Calculated properties

According to r²SCAN+D3(BJ), C10H2I2O2S2 in P21/c, monoclinic (remark: without LO-TO splitting) has a highest Γ-point phonon frequency of 3200 cm^-1.